DFT results

SrP2PtO6 (R-3m) by r2SCAN → harmonic mean of the directional hole effective masses 2.109 m_0